Simulation summary

1. Co₃PdGeSi₃ (space group R3): hybrid DFT (HSE06) calculated band gap 0.0 eV
2. Pt5SSe4Te5 (space group P3m1), +0.5% biaxial strain in the (0001) plane: r2SCAN+D3(BJ) volume 22 Å³ per atom
3. SnMgLi₂S₄ (space group Pc): MACE-MPA-0 (machine-learned potential) bulk modulus 34 GPa
4. GaAl₅NP₃As₂ (space group Pm): r2SCAN+D3(BJ) calculated smallest direct gap 0.562 eV